DFT results

Crystal, Space group, Functional, Remark, Energy of mixing from HfZr3S8 and HfZr3Se8 in the C222 structure [meV/atom]
HfS6Se2Zr3, C2, GFN1-xTB (tight binding), doubtful: the cell and its end members may not have kept one structure, -13.46